Calculated properties

PBEsol on HSE06 geometries gives a bismuth–vacancy defect pair (Bi_Ge–V_Ge) in diamond-cubic germanium (space group Fd-3m) (at the measured lattice, charge -2, spin 1/2, about Cs symmetry, nucleus: Ge with 3 Ge at 2.47 to 2.52 Å, with the most spin, mean of 2 alike) (remark: probably depends on the cell's size; sensitive to the k-mesh; the isotropic part lacks core polarization) an isotropic component of the germanium-73 hyperfine tensor of -94.5 MHz and a ⁷³Ge axial hyperfine parameter b (defined by A∥ = a + 2b) of -4.52 MHz.